Calculated properties

Within r2SCAN+U, La2BeNiO6 (Fm-3m) is found to have a formation energy of -2.69 eV per atom.
Within HSEsol, AlNaS4Si (No. 82) is found to have a formation energy of -1.09 eV per atom.
O7P2V (No. 14) was studied in r2SCAN+U, where its formation energy equals -2.43 eV per atom.
BeBrF (No. 15) was studied in r2SCAN+rVV10, where its formation energy equals -2.31 eV per atom.
Within r2SCAN meta-GGA, AlB2Mg2 (No. 187) is found to have a formation energy of -0.06 eV per atom.
Ge4IrPt3Th2 (No. 99) was studied in r2SCAN meta-GGA, where its formation energy equals -0.96 eV per atom.
Within DFT (PBE), K2ReF6 (P-3m1) is found to have a formation energy of -2.49 eV per atom.
Sc3Si3Ti2 (No. 193) was studied in DFT (PBE), where its formation energy equals -0.76 eV per atom.
La2MnGaO6 (I4/m) was studied in DFT (PBE), where its formation energy equals -2.59 eV per atom.
Experiment gives Fe2O4Ti (ulvöspinel, Fd-3m) a formation enthalpy of -1493.8 kJ/mol (298.15 K). Fe2O4Ti (No. 12) was studied in r2SCAN+U, where its formation energy equals -2.17 eV per atom.
(CH4O)2(Br2) (No. 14) was studied in r2SCAN+D4, where its formation energy equals -0.42 eV per atom.
MgO5V2 (No. 63) was studied in r2SCAN+U+rVV10, where its formation energy equals -2.61 eV per atom.
Within r2SCAN meta-GGA, GaO6Sr2U (No. 14) is found to have a formation energy of -3.12 eV per atom.
Within r2SCAN+rVV10, BrCl2CsPb perovskite (No. 123) is found to have a formation energy of -1.69 eV per atom.
Within r2SCAN meta-GGA, CdNa2Sn (No. 194) is found to have a formation energy of -0.28 eV per atom.
As measured, I2O12Sr5 (phase not stated) has a formation enthalpy of -2.168 eV/atom (298 K). Within DFT (PBE), I2O12Sr5 (No. 1) is found to have a formation energy of -1.82 eV per atom.